- transition state of the gas-phase ligand exchange SiH(N(CH3)2)3 + Zn(C2H5)2 → Si(CH2CH3)(N(CH3)2)3 + ZnH(C2H5), singlet path: ωB97X-D3(BJ) bond-forming Zn···H distance 1.95 Å, Mayer bond order of the incipient Zn···H bond 0.26